ωB97M-V//ωB97X-D3(BJ) predicts that the reactant complex of the gas-phase oxygen transfer WO3 + CO → WO2 + CO2 (singlet) (remark: not checked against measurements) has a ΔH_298 with respect to the isolated reactants of -139.6 kJ mol⁻¹. PW6B95-D3(BJ)//ωB97X-D3(BJ) gives the reactant-complex minimum on the gas-phase potential energy surface for Si(OCH₃)₃(CH₂CH₂CH₃) + SiH(OSiH₃)₃ → Si(OCH₃)₂(CH₂CH₂CH₃)(Si(OSiH₃)₃) + CH₃OH (singlet; second reactant: a molecular model of a hydride; surface modeled: silica) (remark: not checked against measurements) a ΔH_298 with respect to the isolated reactants of -36.6 kJ mol⁻¹. PBE0-D3(BJ)//ωB97X-D3(BJ) gives the reactant complex of the gas-phase abstraction Ir(MeCp)(chd) + OH → Ir(cyclo[CH2CHCHCHCHCH])(MeCp) + H2O (doublet; chd: 1,3-cyclohexadiene) (remark: not checked against measurements) a ΔH_298 with respect to the isolated reactants of -126.9 kJ mol⁻¹. PBE0-D3(BJ)//ωB97X-D3(BJ) predicts that the product adduct of CH₂CH₂OH and Si(OH)(OSiH₃)₃ resulting from the gas-phase reaction between CH₃CH₂OH and Si(O)(OSiH₃)₃ (doublet; second reactant: a molecular model of a non-bridging oxygen, which is an Si-O radical; surface modeled: silica) (remark: not checked against measurements) has a ΔH_298 with respect to the isolated reactants of -119.5 kJ mol⁻¹. r2SCAN-D4//ωB97X-D3(BJ) predicts that the product complex for the gas-phase protonolysis reaction TiCl₄ + N₂H₄ → Ti(NH₂NH)Cl₃ + HCl (in the singlet electronic state) (remark: not checked against measurements) has a ΔH_298 with respect to the isolated reactants of -14.5 kJ mol⁻¹. r2SCAN-D4//ωB97X-D3(BJ) gives the product complex of the gas-phase ligand exchange Ir(acac)(CO)2 + SiH2Cl2 → IrCl(CO)2 + SiH2ClOC(CH3)(CHC(CH3)(O)) (singlet; acac: acetylacetonate) (remark: not checked against measurements) a ΔH_298 with respect to the isolated reactants of -25.4 kJ mol⁻¹. ωB97M-V//ωB97X-D3(BJ) gives the product complex of the gas-phase silylation Cu(Me-amd) + Si2H6 → Cu(SiH3) + SiH3N(C(CH3)(NCH3))(CH3) (singlet; Me-amd: N,N'-dimethylacetamidinate) (remark: not checked against measurements) a ΔH_298 with respect to the isolated reactants of -182.8 kJ mol⁻¹. PW6B95-D3(BJ)//ωB97X-D3(BJ) gives an intermediate in the insertion MoO₂Br₂(g) + SiH₂(g) → MoO₂(SiH₂Br)Br(g) (singlet state, old and new bonds both present) (remark: not checked against measurements) a ΔH_298 with respect to the isolated reactants of -194.4 kJ mol⁻¹. r2SCAN-D4//ωB97X-D3(BJ) predicts that an intermediate of the gas-phase ligand exchange WH2Cp2 + AlH3 → WH3Cp + AlH2Cp (singlet state, old and new bonds both present) (remark: not checked against measurements; strong spin-orbit coupling is left out) has a ΔH_298 with respect to the isolated reactants of -19.4 kJ mol⁻¹. r2SCAN-D4//ωB97X-D3(BJ) predicts that an intermediate (INT) between the reactants MoO₂Br₂ + HCHO and the addition product Mo(HCOO)(OH)Br₂ in the gas phase (singlet, whose only reacting bonds are the old H-C and the new C-O) (remark: not checked against measurements) has a ΔH_298 with respect to the isolated reactants of -12.7 kJ mol⁻¹. PBE0-D3(BJ)//ωB97X-D3(BJ) gives the product complex of the gas-phase ligand exchange Ir(EtCp)(cod) + Al(CH3)3 → Ir(CH3)(cod) + Al(EtCp)(CH3)2 (singlet; cod: 1,5-cyclooctadiene) (remark: not checked against measurements) a ΔH_298 with respect to the isolated reactants of 7.3 kJ mol⁻¹. PBE0-D3(BJ)//ωB97X-D3(BJ) gives an intermediate of the gas-phase ligand exchange Ti(N(CH3)2)3Cp + BH3 → TiH(N(CH3)2)2Cp + BH2N(CH3)2 (singlet state, old and new bonds both present) (remark: not checked against measurements) a ΔH_298 with respect to the isolated reactants of -172.3 kJ mol⁻¹. ωB97M-V//ωB97X-D3(BJ) predicts that the product complex of the gas-phase protolysis Al(N(CH3)2)3 + HCl → Al(N(CH3)2)2Cl + HN(CH3)2 (singlet) (remark: not checked against measurements) has a ΔH_298 with respect to the isolated reactants of -208.4 kJ mol⁻¹. PBE0-D3(BJ)//ωB97X-D3(BJ) (ωB97X-V for some structures) predicts that the reactant complex of the gas-phase reaction Ru(C6H6) + Si(OH)3(Si(OH)3) → Ru(Si(OH)3)2(C6H6) (triplet; second reactant: a molecular model of an oxygen vacancy, which is an Si-Si bond; surface modeled: silica) (remark: not checked against measurements) has a ΔH_298 with respect to the isolated reactants of -79.0 kJ mol⁻¹. PW6B95-D3(BJ)//ωB97X-D3(BJ) gives the reactant complex of the gas-phase ligand exchange Al(CH3)2Cl + Zn(C2H5)2 → Al(C2H5)(CH3)Cl + Zn(C2H5)(CH3) (singlet) (remark: not checked against measurements) a ΔH_298 with respect to the isolated reactants of -66.5 kJ mol⁻¹. r2SCAN-D4//ωB97X-D3(BJ) predicts that the product complex of the gas-phase protolysis Ir(MeCp)(chd) + HI → Ir(chd)I + MeCpH (singlet; MeCpH: 1-methylcyclopentadiene, chd: 1,3-cyclohexadiene) (remark: not checked against measurements) has a ΔH_298 with respect to the isolated reactants of -61.4 kJ mol⁻¹. ωB97M-V//ωB97X-D3(BJ) gives the reactant complex of the gas-phase ligand exchange MoO2I2 + AlCl3 → MoO2ClI + AlCl2I (singlet) (remark: not checked against measurements) a ΔH_298 with respect to the isolated reactants of -93.0 kJ mol⁻¹. PW6B95-D3(BJ)//ωB97X-D3(BJ) gives the product complex of the gas-phase protolysis MoF6 + (CH3)2NNH2 → Mo(CH3N(CH3)NH)F5 + HF (singlet) (remark: not checked against measurements) a ΔH_298 with respect to the isolated reactants of -101.2 kJ mol⁻¹. ωB97M-V//ωB97X-D3(BJ) predicts that the product complex of the gas-phase reaction Si(CH3)3(OCH3) + Si(OH)3(Si(OH)3) → Si(CH3)3(Si(OH)3) + Si(OH)3(OCH3) (singlet; second reactant: a molecular model of an oxygen vacancy, which is an Si-Si bond; surface modeled: silica) (remark: not checked against measurements) has a ΔH_298 with respect to the isolated reactants of -65.6 kJ mol⁻¹. ωB97M-V//ωB97X-D3(BJ) gives the reactant complex (RC) for the ligand-exchange reaction Nb(CH₃)₃Cl₂ + BH₃ → NbH(CH₃)₃Cl + BH₂Cl in the gas phase (in the singlet electronic state) (remark: not checked against measurements) a ΔH_298 with respect to the isolated reactants of -133.0 kJ mol⁻¹. PBE0-D3(BJ)//ωB97X-D3(BJ) predicts that an intermediate of the gas-phase reaction Hf(CH3O)3Cp + HOSiH2OSiH2OH → Hf(OSiH2OSiH2OH)(CH3O)3 + CpH (singlet, whose only reacting bonds are the old H-O and the new Hf-O and the new H-C; path: direct proton transfer from the second OH; second reactant: a molecular model of a pair of neighbouring silanols; surface modeled: silica) (remark: not checked against measurements) has a ΔH_298 with respect to the isolated reactants of -60.7 kJ mol⁻¹. PBE0-D3(BJ)//ωB97X-D3(BJ) predicts that the pre-reactive complex for the silylation reaction RhCl₃ + Si₂H₆ → Rh(SiH₃)Cl₂ + SiH₃Cl in the gas phase (in the singlet electronic state) (remark: not checked against measurements; a ground state's spin is unsure) has a ΔH_298 with respect to the isolated reactants of -113.4 kJ mol⁻¹. r2SCAN-D4//ωB97X-D3(BJ) gives the product complex of the gas-phase reaction Hf(N(CH3)2)3Cp + SiH3OH → Hf(N(CH3)2)2(OSiH3)Cp + HN(CH3)2 (singlet; second reactant: a molecular model of a lone silanol, in its smallest model; surface modeled: silica) (remark: not checked against measurements) a ΔH_298 with respect to the isolated reactants of -133.9 kJ mol⁻¹. ωB97M-V//ωB97X-D3(BJ) predicts that the initial complex formed between SiBr₄ and SiH₂ in the gas phase en route to the insertion product SiH₂BrSiBr₃ (in the singlet electronic state) (remark: not checked against measurements) has a ΔH_298 with respect to the isolated reactants of -28.5 kJ mol⁻¹. r2SCAN-D4//ωB97X-D3(BJ) gives the reactant complex of the gas-phase oxidative addition RhCl3 + NH3 → RhH(NH2)Cl3 (singlet) (remark: not checked against measurements; a ground state's spin is unsure) a ΔH_298 with respect to the isolated reactants of -139.3 kJ mol⁻¹. PBE0-D3(BJ)//ωB97X-D3(BJ) gives the reactant complex for MoF₆ + Si(NH₂)(OSiH₃)₃ → Mo(NHSi(OSiH₃)₃)F₅ + HF in the gas phase (singlet; second reactant: a molecular model of an amino group on oxide; surface modeled: silicon oxynitride) (remark: not checked against measurements) a ΔH_298 with respect to the isolated reactants of -41.3 kJ mol⁻¹. PBE0-D3(BJ)//ωB97X-D3(BJ) gives the reactant complex of the gas-phase insertion Al(CH3)2Cl + SiF2 → Al(SiClF2)(CH3)2 (singlet) (remark: not checked against measurements) a ΔH_298 with respect to the isolated reactants of -82.2 kJ mol⁻¹. PBE0-D3(BJ)//ωB97X-D3(BJ) predicts that the reactant complex of the gas-phase abstraction HfF4 + SiH3 → HfF3 + SiH3F (doublet) (remark: not checked against measurements; strong spin-orbit coupling is left out) has a ΔH_298 with respect to the isolated reactants of -17.4 kJ mol⁻¹. r2SCAN-D4//ωB97X-D3(BJ) predicts that an intermediate of the gas-phase ligand exchange HfF4 + Al(C2H5)3 → Hf(C2H5)F3 + Al(C2H5)2F (singlet, with both the old and the new bonds) (remark: not checked against measurements) has a ΔH_298 with respect to the isolated reactants of -107.7 kJ mol⁻¹. PW6B95-D3(BJ)//ωB97X-D3(BJ) predicts that the reactant complex of the gas-phase oxidative addition Ru(CO)3 + HCl → RuHCl(CO)3 (singlet) (remark: not checked against measurements) has a ΔH_298 with respect to the isolated reactants of -63.9 kJ mol⁻¹. ωB97M-V//ωB97X-D3(BJ) gives the reactant complex (RC) for the abstraction Zn(CH₃)₂(g) + H(g) → Zn(CH₂)(CH₃)(g) + H₂(g) (spin-1/2 state) (remark: not checked against measurements) a ΔH_298 with respect to the isolated reactants of -31.8 kJ mol⁻¹. PBE0-D3(BJ)//ωB97X-D3(BJ) predicts that the product complex of the gas-phase reaction Ru(C2H5)Cp(CO)2 + Si(NH2)4 → Ru(NH2)Cp(CO)2 + Si(NH2)3(CH2CH3) (singlet; second reactant: a molecular model of an amino group; surface modeled: silicon nitride) (remark: not checked against measurements) has a ΔH_298 with respect to the isolated reactants of 60.1 kJ mol⁻¹.